Simulation summary

- amorphous HfO$_{2}$ with 6.7 F atoms/nm², C atom (bonded to H, 2 C and Ru; one of 10 alike) of intact adsorbed RuCp2, surface coverage 0.84 nm⁻²: PBEsol ΔSCF on r2SCAN+rVV10 geometries (remark: its lab check passed, but had no case like this; one small patch, and a learned potential made the glass; the surface is metastable, as it has a lower form) C 1s core-level binding energy (CLBE, from the surface's pre-adsorption vacuum level, aligned to one measured peak) 290.58 eV